bare Mo(110) versus amorphous Si3N4 with 4.3 NH2 and 4.3 NH per nm², initial uptake of MoCl5 after the inhibitor benzaldehyde (100 Pa; a layer with a one-molecule gap in each cell wherever it stays), precursor supplied at 10 Pa
functional: transition-state theory on rev-vdW-DF2//r2SCAN+rVV10 (no better than guessing on published processes)
remark: this method missed its lab check on sticking probabilities; first steps on ideal surfaces, not a film's selectivity; one patch of a glass that a learned potential made; the slab has a lower form; this approach missed its lab check on selectivity; uptake on Mo(110) may be too high; uptake on Si3N4 may be too high
decadic logarithm of the uptake rate ratio r(Mo(110))/r(Si3N4) at 250 °C: 0.0
decadic logarithm of the uptake rate ratio r(Mo(110))/r(Si3N4) at 400 °C: 0.5